SnGeHf2O6, freestanding sheet
functional: optB88-vdW
remark: doubtful: the cell and its end members may not have kept one structure
energy of mixing from SnHfO3 and GeHfO3 as such sheets: -0.796 meV/atom